We ran DFT (LDA) on SnC3Si (R3m, rhombohedral) and found that its hole mass (harmonic mean over directions) is 0.392 m_e.
We ran DFT-PBE on Hf2ZrTiO8 (Pm, monoclinic) (+4.5% (010) biaxial strain, out-of-plane dimension fixed) and found that its hole mass (harmonic mean over directions) is 1.365 m_e.
When Ba2SrSO6 (Fm-3m, cubic) is calculated with WC, the hole mass (harmonic mean over directions) is 1.952 m_e.
We ran DFT-PBE on an atomically thin sheet of ZrSn2S5Se (using the Sn2GeS5Se cell parameters) and found that its hole mass (harmonic mean over directions) is 0.323 m_e.
When InSc3O6 (Cm, monoclinic) is calculated with DFT-PBEsol, the hole mass (harmonic mean over directions) is 3.284 m_e.
When Hf2TiSiO8 (I-4m2, tetragonal) (applied [110]–[001] shear of +1.2%) is calculated with LAK, the hole mass (harmonic mean over directions) is 4.638 m_e, the energy relative to the unstrained cell is 0.423 meV/atom and the shear stress is 0.786 GPa.
When ordered Ge0.1Si0.9 (I-4m2, tetragonal) is calculated with DFT-PBE, the hole mass (harmonic mean over directions) is 0.208 m_e.
When Li2SrSnS4 (I-42m, tetragonal) is calculated with PBE+D3(BJ), the hole mass (harmonic mean over directions) is 0.756 m_e.
When WO2Cl2 (Pmc21) (-3% uniaxial strain along [100], other dimensions held) is calculated with DFT-PBEsol (remark: doubtful), the hole mass (harmonic mean over directions) is 1.561 m_e.
We ran SCAN on defect chalcopyrite zinc gallium sulfide and found that its hole mass (harmonic mean over directions) is 0.468 m_e.
When Ba2LaNbO6 (C2/m) (-1% biaxial strain in the (100) plane) is calculated with PW91 (remark: doubtful), the hole mass (harmonic mean over directions) is 1.843 m_e.
We ran DFT-PBEsol on Cd2SnGeO6 (R3, rhombohedral) (+1% isotropic strain within the (0001) plane) and found that its hole mass (harmonic mean over directions) is 2.161 m_e.